a polar o-phase (Pca21) HfO2 (111) film with 8 layers of metal ions and vacuum on both sides (c as the polar axis, unpassivated) was studied in r²SCAN on r²SCAN+rVV10 geometries (remark: not checked against measurements), where its ΔE_bulk of the parent phase relative to the m-phase (P21/c) equals 61.7 meV per cation and its electron potential energy in vacuum outside the positive polar surface minus that outside the negative one equals -3.68 eV.